First-principles data

## gaseous Co(EtCp)(OH)⁻, triplet, anion of: (ethylcyclopentadienyl)(hydroxo)cobalt
ωB97X-D3(BJ) results
zero-point energy: 4.098 eV

## gaseous Ni(dmae)2⁺, doublet, cation of: bis(2-dimethylaminoethoxo)nickel
ωB97X-D3(BJ) results
zero-point energy: 8.079 eV

## gaseous GeF(hmds)⁻, doublet, anion of: (bis(trimethylsilyl)amido)fluorogermanium
ωB97X-D3(BJ) results
zero-point energy: 6.283 eV

## gaseous P(NH2)(NHtBu)2, name: aminobis(tert-butylamino)phosphine
ωB97X-D3(BJ) results
zero-point energy: 8.361 eV

## gaseous PdCp2⁺, doublet, cation of: bis(cyclopentadienyl)palladium
ωB97X-D3(BJ) results
remark: a structure keeps a stray imaginary mode
zero-point energy: 4.574 eV

## gaseous Co(CO)2(NO)(thf)⁺, doublet, cation of: dicarbonyl(nitrosyl)(tetrahydrofuran)cobalt
ωB97X-D3(BJ) results
zero-point energy: 3.862 eV

## gaseous TePh2⁺, doublet, cation of: diphenyltellurium
ωB97X-D3(BJ) results
zero-point energy: 4.986 eV

## gaseous GeH3(hmds)⁺, doublet, cation of: (bis(trimethylsilyl)amino)germane
ωB97X-D3(BJ) results
zero-point energy: 6.930 eV